DFT results

We ran HSE06 on monoclinic RbKH4N2 (Pm, No. 6) (-0.75% uniaxial strain along [100]) and found that its calculated band-gap energy is 3.67 eV.

When hexagonal LaCuSn intermetallic (P63/mmc, No. 194) is calculated with rSCAN, the calculated band-gap energy is 0.00 eV.